Calculated properties

r²SCAN, calibrated run on rhombohedral TaFeCa2O6 in R3, element: Fe finished: Mössbauer isomer shift (IS) of iron-57 = 0.50 mm/s
r²SCAN, calibrated run on ahrensite (Fe2SiO4), element: Fe finished: Mössbauer isomer shift (IS) of iron-57 = 1.07 mm/s